{"formula": "amorphous InGaZnO4", "case": "interstitial H (charge 0; as H on metal; nearest metals Zn at 1.8 Å, Zn at 2.3 Å, In at 3.2 Å, Ga at 3.2 Å and In at 3.3 Å)", "xc": "DFT (r2SCAN)", "remark": "not checked against measurements; a learned potential made the glass; the structure isn't a minimum in HSE06; this form is never the stable one in HSE06", "In, Ga and H hyperfine-induced ESR width (SD of the full spectrum about its centre) [mT]": 18.7, "standard deviation of the full EPR spectrum due to In, Ga and H hyperfine splittings excluding the largest-contributing nucleus [mT]": 3.3, "fractional spin participation ratio in a supercell of approximately 170 atoms": 0.031}